We ran r2SCAN on the (11-1) surface of Gd3AlTa4O12 [Pm] (remark: may be polar) and found that its E_surf is 1.59 J m-2.
We ran PBEsol on CaGa3AlThN6 (110) [P1] and found that its E_surf is 1.27 J m-2.
We ran PBEsol on Ti4TaB4N3 (01-14) [P-3m1] and found that its E_surf is 1.97 J m-2.
When LaCrOS2 (001) [Pnma] is calculated with r2SCAN, the E_surf is 0.69 J m-2.
We ran r2SCAN on Mo2TcSi (212) [P4_2/mmc] and found that its E_surf is 2.81 J m-2.
When the (120) surface of MgAu2O4 [P21/c] is calculated with r2SCAN, the E_surf is 0.44 J m-2.
We ran r2SCAN on Zr8N7 (001) [P4/mmm] and found that its E_surf is 1.57 J m-2.
When Er2SnS5 (010) [Imm2] is calculated with r2SCAN (remark: may be polar), the E_surf is 1.17 J m-2.